Relaxed structures from a DFT study of the etch step XeF2(g) → F (on 1 C) + XeF (on 1 C) (XeF2 breaking its Xe-F bond) on bare diamond(100), with symmetric dimers (2×1)

They can include metastable forms, forms that only their symmetry keeps from distorting, and reference structures, such as a clean host or a free molecule. Many lattices were held, and may come from another functional. Learned potentials proposed many of the starting structures, and made any amorphous part.

A slab (128 C, 2 F, 16 H and 1 Xe atoms), relaxed in r2SCAN+rVV10 with the first 64 atoms held:
147
Lattice="10.0616 0 0 0 10.0616 0 0 0 25" pbc="T T F"
H 0.001 0.067 6
H 2.516 0.067 6
H 5.032 0.066 6
H 7.547 0.067 6
H 0.001 2.549 6.038
H 2.516 2.549 6.038
H 5.032 2.549 6.038
H 7.547 2.549 6.038
H 0 5.096 6.001
H 2.516 5.096 6.001
H 5.031 5.096 6.001
H 7.546 5.096 6.001
H 0 7.579 6.038
H 2.516 7.579 6.038
H 5.031 7.579 6.038
H 7.546 7.579 6.038
C 0.001 0.481 7.013
C 2.516 0.481 7.013
C 5.032 0.481 7.013
C 7.547 0.481 7.013
C 0.001 2.103 7.038
C 2.516 2.103 7.038
C 5.032 2.103 7.038
C 7.547 2.103 7.038
C 0.001 5.511 7.014
C 2.516 5.511 7.014
C 5.031 5.511 7.014
C 7.547 5.511 7.014
C 0 7.133 7.038
C 2.516 7.133 7.038
C 5.031 7.133 7.038
C 7.547 7.133 7.038
C 1.258 0.115 7.818
C 3.774 0.115 7.818
C 6.289 0.115 7.818
C 8.805 0.115 7.818
C 1.258 5.146 7.818
C 3.774 5.146 7.818
C 6.289 5.146 7.819
C 8.804 5.146 7.818
C 1.258 2.451 7.853
C 3.774 2.451 7.853
C 6.289 2.451 7.853
C 8.805 2.451 7.853
C 1.258 7.481 7.852
C 3.774 7.481 7.853
C 6.289 7.481 7.853
C 8.804 7.481 7.853
C 1.258 3.819 8.641
C 3.774 3.819 8.641
C 6.289 3.819 8.642
C 8.804 3.819 8.641
C 1.258 8.85 8.641
C 3.774 8.85 8.641
C 6.289 8.85 8.641
C 8.804 8.85 8.641
C 1.258 1.255 8.829
C 3.774 1.255 8.829
C 6.289 1.255 8.829
C 8.805 1.255 8.829
C 1.258 6.286 8.829
C 3.774 6.286 8.83
C 6.289 6.286 8.83
C 8.804 6.286 8.83
C 0.001 3.821 9.565
C 2.516 3.821 9.566
C 5.031 3.821 9.565
C 7.547 3.821 9.565
C 0.001 8.852 9.565
C 2.516 8.852 9.565
C 5.031 8.852 9.566
C 7.547 8.852 9.565
C 0.001 1.258 9.681
C 2.516 1.258 9.681
C 5.031 1.258 9.681
C 7.547 1.258 9.681
C 0.001 6.289 9.681
C 2.516 6.289 9.681
C 5.031 6.289 9.681
C 7.547 6.289 9.681
C 0.001 2.564 10.438
C 2.516 2.564 10.44
C 5.031 2.564 10.438
C 7.547 2.565 10.439
C 0.001 7.595 10.439
C 2.516 7.596 10.439
C 5.031 7.595 10.439
C 7.547 7.595 10.439
C 0 0.015 10.599
C 2.516 0.015 10.599
C 5.032 0.015 10.599
C 7.547 0.015 10.599
C 0.001 5.046 10.598
C 2.516 5.046 10.599
C 5.031 5.046 10.599
C 7.547 5.046 10.599
C 1.258 2.566 11.277
C 3.774 2.566 11.277
C 6.287 2.568 11.275
C 8.806 2.569 11.275
C 1.258 7.598 11.276
C 3.773 7.598 11.277
C 6.288 7.597 11.277
C 8.805 7.596 11.277
C 1.258 0.015 11.539
C 3.774 0.015 11.539
C 6.29 0.015 11.54
C 8.804 0.015 11.54
C 1.258 5.046 11.539
C 3.773 5.046 11.539
C 6.288 5.047 11.539
C 8.805 5.047 11.539
C 1.257 1.376 12.327
C 3.774 1.377 12.326
C 6.289 1.377 12.326
C 8.805 1.377 12.326
C 1.258 3.712 12.35
C 3.773 3.711 12.35
C 6.288 3.712 12.348
C 8.805 3.712 12.348
C 1.258 6.408 12.326
C 3.774 6.408 12.326
C 6.289 6.408 12.326
C 8.805 6.408 12.325
C 1.258 8.742 12.349
C 3.774 8.742 12.349
C 6.29 8.742 12.351
C 8.804 8.741 12.35
C -0.001 1.844 13.015
C 2.516 1.843 13.015
C 5.032 1.843 13.017
C 7.547 1.857 12.995
C 0 3.236 13.028
C 2.516 3.234 13.029
C 5.031 3.235 13.028
C 7.547 3.236 13.028
C 0.001 6.873 13.015
C 2.516 6.874 13.014
C 5.031 6.873 13.015
C 7.547 6.87 13.019
C 0 8.265 13.028
C 2.516 8.266 13.029
C 5.032 8.266 13.03
C 7.547 8.257 13.018
F 7.74 10.043 14.991
Xe 7.569 1.301 16.522
F 7.393 2.579 18.047

A slab (128 C, 2 F, 16 H and 1 Xe atoms), relaxed in r2SCAN+rVV10 with the first 64 atoms held:
147
Lattice="10.0616 0 0 0 10.0616 0 0 0 25" pbc="T T F"
H 0.001 0.067 6
H 2.516 0.067 6
H 5.032 0.066 6
H 7.547 0.067 6
H 0.001 2.549 6.038
H 2.516 2.549 6.038
H 5.032 2.549 6.038
H 7.547 2.549 6.038
H 0 5.096 6.001
H 2.516 5.096 6.001
H 5.031 5.096 6.001
H 7.546 5.096 6.001
H 0 7.579 6.038
H 2.516 7.579 6.038
H 5.031 7.579 6.038
H 7.546 7.579 6.038
C 0.001 0.481 7.013
C 2.516 0.481 7.013
C 5.032 0.481 7.013
C 7.547 0.481 7.013
C 0.001 2.103 7.038
C 2.516 2.103 7.038
C 5.032 2.103 7.038
C 7.547 2.103 7.038
C 0.001 5.511 7.014
C 2.516 5.511 7.014
C 5.031 5.511 7.014
C 7.547 5.511 7.014
C 0 7.133 7.038
C 2.516 7.133 7.038
C 5.031 7.133 7.038
C 7.547 7.133 7.038
C 1.258 0.115 7.818
C 3.774 0.115 7.818
C 6.289 0.115 7.818
C 8.805 0.115 7.818
C 1.258 5.146 7.818
C 3.774 5.146 7.818
C 6.289 5.146 7.819
C 8.804 5.146 7.818
C 1.258 2.451 7.853
C 3.774 2.451 7.853
C 6.289 2.451 7.853
C 8.805 2.451 7.853
C 1.258 7.481 7.852
C 3.774 7.481 7.853
C 6.289 7.481 7.853
C 8.804 7.481 7.853
C 1.258 3.819 8.641
C 3.774 3.819 8.641
C 6.289 3.819 8.642
C 8.804 3.819 8.641
C 1.258 8.85 8.641
C 3.774 8.85 8.641
C 6.289 8.85 8.641
C 8.804 8.85 8.641
C 1.258 1.255 8.829
C 3.774 1.255 8.829
C 6.289 1.255 8.829
C 8.805 1.255 8.829
C 1.258 6.286 8.829
C 3.774 6.286 8.83
C 6.289 6.286 8.83
C 8.804 6.286 8.83
C 0.001 3.821 9.565
C 2.516 3.821 9.566
C 5.031 3.821 9.565
C 7.547 3.821 9.565
C 0.001 8.852 9.565
C 2.516 8.852 9.565
C 5.031 8.852 9.565
C 7.547 8.852 9.566
C 0.001 1.258 9.681
C 2.516 1.258 9.681
C 5.031 1.258 9.681
C 7.547 1.258 9.681
C 0.001 6.289 9.681
C 2.516 6.289 9.681
C 5.031 6.289 9.681
C 7.547 6.289 9.681
C 0.001 2.564 10.438
C 2.516 2.564 10.439
C 5.031 2.564 10.438
C 7.547 2.565 10.439
C 0.001 7.595 10.439
C 2.516 7.595 10.439
C 5.031 7.595 10.439
C 7.547 7.595 10.439
C 0 0.015 10.599
C 2.516 0.015 10.599
C 5.032 0.015 10.599
C 7.547 0.015 10.599
C 0.001 5.046 10.598
C 2.516 5.046 10.598
C 5.031 5.046 10.598
C 7.547 5.046 10.598
C 1.258 2.566 11.277
C 3.773 2.566 11.276
C 6.287 2.568 11.275
C 8.806 2.568 11.276
C 1.258 7.598 11.276
C 3.774 7.598 11.276
C 6.288 7.596 11.276
C 8.805 7.596 11.276
C 1.258 0.015 11.54
C 3.774 0.015 11.539
C 6.29 0.015 11.54
C 8.804 0.015 11.54
C 1.258 5.046 11.539
C 3.773 5.046 11.538
C 6.288 5.046 11.539
C 8.805 5.046 11.539
C 1.257 1.376 12.327
C 3.774 1.377 12.326
C 6.289 1.377 12.326
C 8.804 1.377 12.327
C 1.258 3.712 12.349
C 3.773 3.712 12.348
C 6.288 3.712 12.347
C 8.805 3.712 12.348
C 1.258 6.408 12.326
C 3.773 6.408 12.325
C 6.289 6.407 12.325
C 8.805 6.407 12.325
C 1.258 8.741 12.349
C 3.774 8.741 12.349
C 6.29 8.741 12.35
C 8.804 8.741 12.35
C -0.001 1.844 13.016
C 2.516 1.843 13.015
C 5.031 1.843 13.017
C 7.547 1.855 12.999
C 0.001 3.236 13.027
C 2.516 3.235 13.028
C 5.03 3.236 13.027
C 7.547 3.237 13.028
C 0 6.873 13.014
C 2.516 6.874 13.014
C 5.031 6.873 13.014
C 7.547 6.869 13.019
C -0.001 8.265 13.029
C 2.516 8.266 13.029
C 5.033 8.265 13.029
C 7.547 8.255 13.014
F 7.504 9.92 14.958
Xe 7.182 1.11 16.525
F 6.855 2.321 18.082

A slab (128 C, 2 F, 16 H and 1 Xe atoms), relaxed in r2SCAN+rVV10 with the first 64 atoms held:
147
Lattice="10.0616 0 0 0 10.0616 0 0 0 25" pbc="T T F"
H 0.001 0.067 6
H 2.516 0.067 6
H 5.032 0.066 6
H 7.547 0.067 6
H 0.001 2.549 6.038
H 2.516 2.549 6.038
H 5.032 2.549 6.038
H 7.547 2.549 6.038
H 0 5.096 6.001
H 2.516 5.096 6.001
H 5.031 5.096 6.001
H 7.546 5.096 6.001
H 0 7.579 6.038
H 2.516 7.579 6.038
H 5.031 7.579 6.038
H 7.546 7.579 6.038
C 0.001 0.481 7.013
C 2.516 0.481 7.013
C 5.032 0.481 7.013
C 7.547 0.481 7.013
C 0.001 2.103 7.038
C 2.516 2.103 7.038
C 5.032 2.103 7.038
C 7.547 2.103 7.038
C 0.001 5.511 7.014
C 2.516 5.511 7.014
C 5.031 5.511 7.014
C 7.547 5.511 7.014
C 0 7.133 7.038
C 2.516 7.133 7.038
C 5.031 7.133 7.038
C 7.547 7.133 7.038
C 1.258 0.115 7.818
C 3.774 0.115 7.818
C 6.289 0.115 7.818
C 8.805 0.115 7.818
C 1.258 5.146 7.818
C 3.774 5.146 7.818
C 6.289 5.146 7.819
C 8.804 5.146 7.818
C 1.258 2.451 7.853
C 3.774 2.451 7.853
C 6.289 2.451 7.853
C 8.805 2.451 7.853
C 1.258 7.481 7.852
C 3.774 7.481 7.853
C 6.289 7.481 7.853
C 8.804 7.481 7.853
C 1.258 3.819 8.641
C 3.774 3.819 8.641
C 6.289 3.819 8.642
C 8.804 3.819 8.641
C 1.258 8.85 8.641
C 3.774 8.85 8.641
C 6.289 8.85 8.641
C 8.804 8.85 8.641
C 1.258 1.255 8.829
C 3.774 1.255 8.829
C 6.289 1.255 8.829
C 8.805 1.255 8.829
C 1.258 6.286 8.829
C 3.774 6.286 8.83
C 6.289 6.286 8.83
C 8.804 6.286 8.83
C 0.001 3.82 9.564
C 2.516 3.82 9.564
C 5.031 3.82 9.563
C 7.547 3.82 9.563
C 2.519 8.851 9.567
C 5.035 8.851 9.569
C 7.544 8.851 9.569
C 10.059 8.851 9.567
C 0.001 1.258 9.679
C 2.516 1.258 9.68
C 5.031 1.259 9.678
C 7.547 1.259 9.678
C 2.518 6.289 9.682
C 5.034 6.29 9.684
C 7.544 6.289 9.683
C 10.06 6.289 9.682
C 0.001 2.563 10.438
C 2.516 2.564 10.438
C 5.031 2.564 10.437
C 7.547 2.563 10.437
C 2.523 7.593 10.446
C 10.055 7.593 10.446
C 5.04 7.593 10.453
C 7.539 7.593 10.451
C 0 0.016 10.594
C 2.516 0.015 10.596
C 5.032 0.017 10.593
C 7.546 0.017 10.593
C 0.001 5.043 10.594
C 2.516 5.044 10.595
C 5.031 5.041 10.592
C 7.546 5.041 10.591
C 1.258 2.566 11.276
C 3.773 2.566 11.274
C 6.289 2.566 11.274
C 8.805 2.565 11.275
C 1.257 7.596 11.273
C 3.793 7.599 11.29
C 6.291 7.603 11.317
C 8.784 7.598 11.291
C 1.258 0.014 11.536
C 3.775 0.015 11.532
C 6.288 0.019 11.53
C 8.804 0.016 11.529
C 1.258 5.044 11.536
C 3.774 5.042 11.53
C 6.288 5.038 11.525
C 8.805 5.039 11.529
C 1.258 1.376 12.324
C 3.774 1.377 12.322
C 6.289 1.378 12.321
C 8.804 1.375 12.323
C 1.258 3.71 12.347
C 3.773 3.71 12.344
C 6.289 3.709 12.342
C 8.805 3.708 12.344
C 1.257 6.407 12.318
C 3.788 6.396 12.321
C 6.29 6.382 12.328
C 8.79 6.389 12.324
C 1.256 8.739 12.342
C 3.787 8.74 12.337
C 8.795 8.741 12.328
C 6.288 8.752 12.347
C 0 1.841 13.013
C 2.516 1.841 13.015
C 5.032 1.845 13.01
C 7.547 1.843 13.012
C 0 3.235 13.027
C 2.516 3.235 13.027
C 5.032 3.237 13.024
C 7.547 3.237 13.025
C 5.036 6.794 13.049
C 7.544 6.78 13.044
C 2.521 6.878 12.997
C 10.055 6.874 13
C 2.52 8.259 13.01
C 10.054 8.26 13.016
C 5.033 8.346 13.133
C 7.553 8.356 13.124
F 7.605 8.872 14.399
Xe 4.732 9.204 15.262
F 4.308 10.043 17.142

A slab (128 C, 2 F, 16 H and 1 Xe atoms), relaxed in r2SCAN+rVV10 with the first 64 atoms held:
147
Lattice="10.0616 0 0 0 10.0616 0 0 0 25" pbc="T T F"
H 0.001 0.067 6
H 2.516 0.067 6
H 5.032 0.066 6
H 7.547 0.067 6
H 0.001 2.549 6.038
H 2.516 2.549 6.038
H 5.032 2.549 6.038
H 7.547 2.549 6.038
H 0 5.096 6.001
H 2.516 5.096 6.001
H 5.031 5.096 6.001
H 7.546 5.096 6.001
H 0 7.579 6.038
H 2.516 7.579 6.038
H 5.031 7.579 6.038
H 7.546 7.579 6.038
C 0.001 0.481 7.013
C 2.516 0.481 7.013
C 5.032 0.481 7.013
C 7.547 0.481 7.013
C 0.001 2.103 7.038
C 2.516 2.103 7.038
C 5.032 2.103 7.038
C 7.547 2.103 7.038
C 0.001 5.511 7.014
C 2.516 5.511 7.014
C 5.031 5.511 7.014
C 7.547 5.511 7.014
C 0 7.133 7.038
C 2.516 7.133 7.038
C 5.031 7.133 7.038
C 7.547 7.133 7.038
C 1.258 0.115 7.818
C 3.774 0.115 7.818
C 6.289 0.115 7.818
C 8.805 0.115 7.818
C 1.258 5.146 7.818
C 3.774 5.146 7.818
C 6.289 5.146 7.819
C 8.804 5.146 7.818
C 1.258 2.451 7.853
C 3.774 2.451 7.853
C 6.289 2.451 7.853
C 8.805 2.451 7.853
C 1.258 7.481 7.852
C 3.774 7.481 7.853
C 6.289 7.481 7.853
C 8.804 7.481 7.853
C 1.258 3.819 8.641
C 3.774 3.819 8.641
C 6.289 3.819 8.642
C 8.804 3.819 8.641
C 1.258 8.85 8.641
C 3.774 8.85 8.641
C 6.289 8.85 8.641
C 8.804 8.85 8.641
C 1.258 1.255 8.829
C 3.774 1.255 8.829
C 6.289 1.255 8.829
C 8.805 1.255 8.829
C 1.258 6.286 8.829
C 3.774 6.286 8.83
C 6.289 6.286 8.83
C 8.804 6.286 8.83
C 0.001 3.821 9.565
C 2.516 3.821 9.566
C 5.031 3.821 9.566
C 7.547 3.821 9.565
C 0.001 8.852 9.565
C 2.516 8.852 9.565
C 5.031 8.852 9.565
C 7.547 8.852 9.565
C 0.001 1.258 9.681
C 2.516 1.258 9.681
C 5.031 1.258 9.681
C 7.547 1.258 9.681
C 0.001 6.289 9.68
C 2.516 6.289 9.681
C 5.031 6.289 9.681
C 7.547 6.289 9.681
C 0.001 2.564 10.439
C 2.516 2.564 10.439
C 5.031 2.565 10.44
C 7.547 2.565 10.439
C 0.001 7.595 10.438
C 2.516 7.595 10.439
C 5.031 7.595 10.439
C 7.546 7.595 10.439
C 0.001 0.015 10.598
C 2.516 0.015 10.599
C 5.031 0.015 10.599
C 7.546 0.015 10.599
C 0.001 5.046 10.598
C 2.516 5.046 10.599
C 5.031 5.046 10.599
C 7.546 5.046 10.598
C 1.258 2.566 11.277
C 3.774 2.567 11.278
C 6.289 2.567 11.277
C 8.805 2.567 11.275
C 1.258 7.598 11.276
C 3.774 7.597 11.277
C 6.288 7.597 11.276
C 8.805 7.597 11.274
C 1.259 0.015 11.539
C 3.774 0.015 11.54
C 6.289 0.015 11.541
C 8.804 0.015 11.538
C 1.258 5.046 11.539
C 3.773 5.046 11.539
C 6.289 5.046 11.539
C 8.805 5.046 11.538
C 1.259 1.377 12.327
C 3.774 1.377 12.328
C 6.288 1.377 12.328
C 8.804 1.378 12.324
C 1.259 3.711 12.35
C 3.774 3.711 12.35
C 6.288 3.712 12.349
C 8.805 3.711 12.347
C 1.259 6.407 12.327
C 3.774 6.408 12.326
C 6.287 6.407 12.325
C 8.805 6.407 12.324
C 1.259 8.742 12.349
C 8.805 8.741 12.348
C 3.774 8.742 12.35
C 6.288 8.742 12.35
C 0.001 1.844 13.015
C 2.516 1.844 13.015
C 5.032 1.846 13.013
C 7.546 1.847 13.01
C 0 3.234 13.026
C 2.516 3.236 13.03
C 5.031 3.237 13.032
C 7.547 3.237 13.028
C 0.001 6.875 13.012
C 2.516 6.873 13.015
C 5.031 6.871 13.018
C 7.547 6.874 13.012
C 0.001 8.266 13.029
C 2.517 8.266 13.029
C 5.032 8.264 13.027
C 7.545 8.259 13.021
F 6.548 0.013 15.162
Xe 8.423 0.006 15.905
F 0.223 0.001 16.629

A slab (128 C, 2 F, 16 H and 1 Xe atoms), relaxed in r2SCAN+rVV10 with the first 64 atoms held:
147
Lattice="10.0616 0 0 0 10.0616 0 0 0 25" pbc="T T F"
H 0.001 0.067 6
H 2.516 0.067 6
H 5.032 0.066 6
H 7.547 0.067 6
H 0.001 2.549 6.038
H 2.516 2.549 6.038
H 5.032 2.549 6.038
H 7.547 2.549 6.038
H 0 5.096 6.001
H 2.516 5.096 6.001
H 5.031 5.096 6.001
H 7.546 5.096 6.001
H 0 7.579 6.038
H 2.516 7.579 6.038
H 5.031 7.579 6.038
H 7.546 7.579 6.038
C 0.001 0.481 7.013
C 2.516 0.481 7.013
C 5.032 0.481 7.013
C 7.547 0.481 7.013
C 0.001 2.103 7.038
C 2.516 2.103 7.038
C 5.032 2.103 7.038
C 7.547 2.103 7.038
C 0.001 5.511 7.014
C 2.516 5.511 7.014
C 5.031 5.511 7.014
C 7.547 5.511 7.014
C 0 7.133 7.038
C 2.516 7.133 7.038
C 5.031 7.133 7.038
C 7.547 7.133 7.038
C 1.258 0.115 7.818
C 3.774 0.115 7.818
C 6.289 0.115 7.818
C 8.805 0.115 7.818
C 1.258 5.146 7.818
C 3.774 5.146 7.818
C 6.289 5.146 7.819
C 8.804 5.146 7.818
C 1.258 2.451 7.853
C 3.774 2.451 7.853
C 6.289 2.451 7.853
C 8.805 2.451 7.853
C 1.258 7.481 7.852
C 3.774 7.481 7.853
C 6.289 7.481 7.853
C 8.804 7.481 7.853
C 1.258 3.819 8.641
C 3.774 3.819 8.641
C 6.289 3.819 8.642
C 8.804 3.819 8.641
C 1.258 8.85 8.641
C 3.774 8.85 8.641
C 6.289 8.85 8.641
C 8.804 8.85 8.641
C 1.258 1.255 8.829
C 3.774 1.255 8.829
C 6.289 1.255 8.829
C 8.805 1.255 8.829
C 1.258 6.286 8.829
C 3.774 6.286 8.83
C 6.289 6.286 8.83
C 8.804 6.286 8.83
C 0.001 3.821 9.565
C 2.516 3.821 9.565
C 5.031 3.821 9.566
C 7.547 3.821 9.566
C 0.001 8.852 9.565
C 2.516 8.852 9.565
C 5.031 8.852 9.565
C 7.547 8.852 9.566
C 0.001 1.258 9.681
C 2.516 1.258 9.681
C 5.031 1.258 9.681
C 7.547 1.258 9.681
C 0.001 6.289 9.681
C 2.516 6.289 9.681
C 5.031 6.289 9.681
C 7.546 6.289 9.681
C 0.001 2.564 10.439
C 2.516 2.564 10.439
C 5.031 2.564 10.439
C 7.547 2.565 10.439
C 0.001 7.595 10.438
C 2.516 7.595 10.439
C 5.031 7.596 10.439
C 7.546 7.595 10.439
C 0 0.015 10.599
C 2.516 0.015 10.598
C 5.032 0.015 10.599
C 7.547 0.015 10.599
C 0 5.046 10.598
C 2.516 5.046 10.598
C 5.031 5.046 10.599
C 7.546 5.046 10.599
C 1.258 2.566 11.275
C 3.774 2.566 11.277
C 6.289 2.568 11.277
C 8.805 2.567 11.276
C 1.258 7.598 11.275
C 3.774 7.598 11.276
C 6.288 7.596 11.277
C 8.805 7.596 11.276
C 1.258 0.015 11.539
C 3.774 0.015 11.539
C 6.29 0.015 11.54
C 8.804 0.015 11.541
C 1.259 5.046 11.538
C 3.773 5.046 11.539
C 6.289 5.046 11.54
C 8.805 5.046 11.539
C 1.258 1.377 12.325
C 3.774 1.377 12.326
C 6.289 1.377 12.328
C 8.803 1.377 12.327
C 1.259 3.711 12.349
C 3.774 3.711 12.349
C 6.289 3.711 12.349
C 8.804 3.711 12.348
C 1.259 6.407 12.325
C 3.774 6.408 12.326
C 6.288 6.407 12.326
C 8.804 6.407 12.325
C 1.258 8.742 12.348
C 3.774 8.742 12.349
C 8.804 8.741 12.349
C 6.289 8.742 12.351
C -0.001 1.844 13.013
C 2.516 1.842 13.015
C 5.032 1.843 13.016
C 7.547 1.851 13.006
C 0.001 3.235 13.025
C 2.516 3.234 13.027
C 5.031 3.236 13.029
C 7.547 3.238 13.033
C 0.001 6.874 13.011
C 2.516 6.875 13.013
C 5.031 6.872 13.015
C 7.547 6.871 13.018
C -0.001 8.264 13.027
C 2.516 8.267 13.029
C 5.032 8.266 13.03
C 7.547 8.258 13.019
F 8.463 0.016 14.994
Xe 0.01 0.007 16.214
F 1.587 10.06 17.438

A slab (128 C, 2 F, 16 H and 1 Xe atoms), relaxed in r2SCAN+rVV10 with the first 64 atoms held:
147
Lattice="10.0616 0 0 0 10.0616 0 0 0 25" pbc="T T F"
H 0.001 0.067 6
H 2.516 0.067 6
H 5.032 0.066 6
H 7.547 0.067 6
H 0.001 2.549 6.038
H 2.516 2.549 6.038
H 5.032 2.549 6.038
H 7.547 2.549 6.038
H 0 5.096 6.001
H 2.516 5.096 6.001
H 5.031 5.096 6.001
H 7.546 5.096 6.001
H 0 7.579 6.038
H 2.516 7.579 6.038
H 5.031 7.579 6.038
H 7.546 7.579 6.038
C 0.001 0.481 7.013
C 2.516 0.481 7.013
C 5.032 0.481 7.013
C 7.547 0.481 7.013
C 0.001 2.103 7.038
C 2.516 2.103 7.038
C 5.032 2.103 7.038
C 7.547 2.103 7.038
C 0.001 5.511 7.014
C 2.516 5.511 7.014
C 5.031 5.511 7.014
C 7.547 5.511 7.014
C 0 7.133 7.038
C 2.516 7.133 7.038
C 5.031 7.133 7.038
C 7.547 7.133 7.038
C 1.258 0.115 7.818
C 3.774 0.115 7.818
C 6.289 0.115 7.818
C 8.805 0.115 7.818
C 1.258 5.146 7.818
C 3.774 5.146 7.818
C 6.289 5.146 7.819
C 8.804 5.146 7.818
C 1.258 2.451 7.853
C 3.774 2.451 7.853
C 6.289 2.451 7.853
C 8.805 2.451 7.853
C 1.258 7.481 7.852
C 3.774 7.481 7.853
C 6.289 7.481 7.853
C 8.804 7.481 7.853
C 1.258 3.819 8.641
C 3.774 3.819 8.641
C 6.289 3.819 8.642
C 8.804 3.819 8.641
C 1.258 8.85 8.641
C 3.774 8.85 8.641
C 6.289 8.85 8.641
C 8.804 8.85 8.641
C 1.258 1.255 8.829
C 3.774 1.255 8.829
C 6.289 1.255 8.829
C 8.805 1.255 8.829
C 1.258 6.286 8.829
C 3.774 6.286 8.83
C 6.289 6.286 8.83
C 8.804 6.286 8.83
C 0.001 3.821 9.565
C 2.516 3.821 9.566
C 5.031 3.821 9.565
C 7.547 3.822 9.565
C 0.001 8.852 9.565
C 2.516 8.852 9.565
C 5.031 8.852 9.565
C 7.547 8.852 9.566
C 0.001 1.258 9.681
C 2.516 1.258 9.681
C 5.031 1.258 9.681
C 7.547 1.258 9.681
C 0.001 6.289 9.681
C 2.516 6.289 9.681
C 5.031 6.289 9.681
C 7.547 6.289 9.681
C 0.001 2.564 10.438
C 2.516 2.564 10.44
C 5.031 2.564 10.438
C 7.547 2.565 10.439
C 0.001 7.596 10.439
C 2.516 7.596 10.439
C 5.031 7.596 10.439
C 7.547 7.595 10.44
C 0 0.015 10.599
C 2.516 0.015 10.599
C 5.032 0.015 10.599
C 7.547 0.015 10.599
C 0.001 5.046 10.598
C 2.516 5.046 10.598
C 5.031 5.046 10.598
C 7.547 5.046 10.598
C 1.258 2.566 11.276
C 3.774 2.566 11.277
C 6.287 2.569 11.275
C 8.806 2.569 11.275
C 1.258 7.598 11.277
C 3.774 7.598 11.277
C 6.288 7.596 11.277
C 8.805 7.596 11.277
C 1.258 0.015 11.54
C 3.774 0.015 11.539
C 6.29 0.015 11.54
C 8.804 0.015 11.54
C 1.258 5.046 11.539
C 3.773 5.046 11.539
C 6.288 5.047 11.539
C 8.805 5.047 11.539
C 1.258 1.377 12.327
C 3.774 1.377 12.327
C 6.289 1.377 12.325
C 8.805 1.377 12.325
C 1.259 3.712 12.35
C 3.773 3.712 12.35
C 6.288 3.712 12.348
C 8.805 3.712 12.347
C 1.258 6.408 12.326
C 3.774 6.408 12.326
C 6.288 6.408 12.325
C 8.805 6.408 12.326
C 1.258 8.742 12.35
C 3.774 8.742 12.349
C 6.289 8.742 12.351
C 8.804 8.741 12.351
C -0.001 1.844 13.015
C 2.516 1.843 13.015
C 5.032 1.844 13.015
C 7.547 1.856 12.995
C 0.001 3.236 13.027
C 2.516 3.235 13.028
C 5.031 3.235 13.027
C 7.547 3.237 13.028
C 0.001 6.873 13.015
C 2.516 6.874 13.014
C 5.031 6.872 13.015
C 7.547 6.87 13.018
C 0 8.265 13.029
C 2.516 8.266 13.029
C 5.032 8.266 13.03
C 7.547 8.256 13.017
F 7.631 10.023 14.978
Xe 7.587 1.278 16.523
F 7.542 2.554 18.061
